Simulation summary

Formula, Symmetry, Theory, Net moment [μB per atom]
KPuO₂(CO₃), "P6₃/mmc, hexagonal", r2SCAN meta-GGA, 0.0
LaRh2As2, P4/nmm, r2SCAN meta-GGA, 0.0